Calculated properties

Calculations on an O atom (bonded to 3 In; 2.85 Å from the defect) at interstitial H (charge +1; as a hydroxyl; nearest metals In at 2.5 Å, In at 2.6 Å, In at 2.7 Å, In at 2.8 Å and Zn at 2.9 Å) in amorphous In-Zn oxide (In:Zn = 5:1) with r2SCAN (remark: such values missed their lab check; a learned potential made the glass) yield a ¹⁷O QCC (C_Q) of 5.54 MHz and a quadrupolar asymmetry parameter η_Q of 0.62.
Calculations on an O atom (bonded to 2 In and 2 Ga at 1.90 to 2.27 Å) in a-In-Ga-O (cation ratio In:Ga = 1:5) (pristine structure from quench run 6) with LAK on r2SCAN geometries (remark: such values missed their lab check; a learned potential made the glass) yield a ¹⁷O QCC (C_Q) of -3.59 MHz.
Calculations on an O atom (bonded to 2 Ga and 1 Zn; 3.84 Å from the defect) at interstitial H (charge +1; as a hydroxyl; nearest metals Zn at 2.3 Å, Zn at 2.4 Å, Ga at 2.5 Å, Zn at 2.8 Å and Zn at 3.0 Å) in a-Ga-Zn-O (cation ratio Ga:Zn = 1:2) with HSE06 on r2SCAN geometries (remark: such values missed their lab check; a learned potential made the glass) yield a ¹⁷O QCC (C_Q) of 5.34 MHz.
Calculations on an O atom (bonded to 4 Zn; 2.91 Å from the defect) at interstitial H (charge +1; as a hydroxyl; nearest metals Zn at 2.5 Å, Zn at 2.6 Å, Zn at 2.6 Å, Zn at 2.7 Å and Zn at 2.7 Å) in a-Ga-Zn-O (cation ratio Ga:Zn = 1:5) with HSE06 on r2SCAN geometries (remark: such values missed their lab check; a learned potential made the glass; includes a lasting rearrangement of the glass) yield a ¹⁷O QCC (C_Q) of -2.64 MHz.